First-principles data

Compound & Space group & Functional & Remark & Volume [Å³/atom] \\
\hline
wurtz-kesterite Ag2ZnSiS4 & - & r2SCAN & - & 21 \\
Rb2MgMnF6 & P4/mmm & PBEsol & not the ground state & 14 \\